When BiAlO3 (R-3c) is calculated with DFT-PBE, the calculated Eg^dir is 2.690 eV. We ran DFT (LDA) on ordered Cs0.5Rb0.5PbI3 (P4/mmm) and found that its directional harmonic mean hole mass ⟨1/mh*⟩⁻¹ is 0.112 m_0. We ran PET-OMat-S (machine-learned potential) on HfNb4C2N3 (R3m) (+0.8% equibiaxial strain in (0001)) and found that its strain energy is 1.569 meV per atom and its mean in-plane stress (negative in compression) is 2.856 GPa. We ran DFT-PBE on ordered GeS0.5Se1.5 (C2) (+2% equibiaxial strain in (100)) and found that its calculated VBM–CBM gap is 1.80 eV. We ran DFT-PBEsol on Li3BiSe3 (R3c) and found that its cell volume per atom is 21.8 A^3/atom. When Ti (Fm-3m) is calculated with DFT-r2SCAN, the density of states N(E) averaged over approximately EF ± 0.2 eV is 1.572 states/eV per atom and the mean carrier speed at the Fermi energy is 3.454 10⁵ m/s. When AgInSSe (I2_12_12_1) is calculated with MACE-MPA-0 (machine-learned potential), the cell volume per atom is 27.2 A^3/atom. We ran DFT (LDA) on face-centered cubic cobalt and found that its Debye temperature ΘD from the average sound velocity is 551.8 K. Measurements on Co (Fm-3m) find a Debye temperature of 410 K (cubic). We ran DFT-PBEsol on B2NP (P3m1) (+2% uniaxial strain along [0001]) and found that its avg. transverse strain εT is -0.229 %. When ScAlO3 (scandium aluminate) (R3c) is calculated with GW (G₀W₀@PBE), the calculated Eg^dir is 7.524 eV. When a sheet of GeS (+2% biaxial strain in its plane) is calculated with LAK (remark: doubtful: it relaxed to a cell whose proportions differ from the given one's by over 8%), the electron affinity χ is 3.06 eV. We ran GW (G₀W₀@PBE) on Ge2As2Te5 (P-3m1) (+3% uniaxial strain along [11-20]) and found that its calculated Eg^dir is 0.361 eV. When B12GeC2 (Cm) is calculated with DFT-PBEsol, the cell volume per atom is 8.0 A^3/atom. We ran DFT-PBEsol on Fe2RuNi2 (I4mm) (same cell size and shape as Fe2CoNi2) and found that its mean NN distance is 2.450 Å and its Ru-site bond length averaged over the 12 nearest neighbours is 2.509 Å. We ran WC on LiCaGa (P-6m2) and found that its lowest zone-center optical phonon frequency (negative if imaginary) is 47.45 1/cm. When Ba6VSiO10 (I-42m) is calculated with DFT-PBEsol, the magnetic moment is 0.06 μ_B/atom.